crystal; space group; system; functional; remark; result
La3Sb; Pm-3m, No. 221; -; vdW-DF3-opt1; -; "electronic density of states near the Fermi level (within about 0.2 eV) 1.197 states/eV per atom; mean Fermi speed 4.055 10⁵ m/s"
SnRhTe; P21/c, No. 14; (110) facet, film thickness 8.8 Å; PBEsol; doubtful: the gap is so narrow that the bands may be crossed or inverted; calculated minimum direct band gap 0.137 eV
TiHf2CN2; P-3m1, No. 164; Nb_Hf defect, 1/8 substitution; r2SCAN; -; energy of substitution 1.3 eV
potassium hexabromoosmate (K2OsBr6); C2/m, No. 12; (001) facet, film thickness 11.9 Å; r2SCAN; -; E_vac − E_VBM 5.3 eV
Cu3Si; Pmmn; -; r2SCAN; -; "a-axis length 4.080 Å; lattice parameter b 5.132 Å; cell parameter along the c axis 4.446 Å"
NiPd2; I4/mmm, No. 139; (100) facet, film thickness 5.4 Å; PBEsol; -; net magnetic moment μ 0.5 μB/atom
Ga5InP6; Pmm2, No. 25; Al_Ga defect (site 1 of 3), x_Al = 10%; DD-PBE0+SOC; -; "calculated largest eigenvalue gap in the neighborhood of the Fermi level 2.001 eV; calculated HOMO-LUMO gap 2.001 eV"
PdNi3B2; Fmm2; -; PBEsol; -; electronic density of states near the Fermi level (within about 0.4 eV) 0.593 states/eV per atom
SnCo2Zr2; Cmmm, No. 65; (110) facet, film thickness 14.9 Å; v2-sregTM; -; electronic density of states near the Fermi level (within about 0.2 eV) 0.906 states/eV per atom
Co2Mo; P63/mmc, No. 194; (10-10) facet, film thickness 8.0 Å; r2SCAN; doubtful; surface energy γ 2.1 J m-2
NiPdCo; C2/m, No. 12; (100) facet, film thickness 15.9 Å; HSE06; -; calculated energy band gap 0.0 eV
CsTlF2; C2/m; -; LDA; -; calculated minimum direct band gap 3.648 eV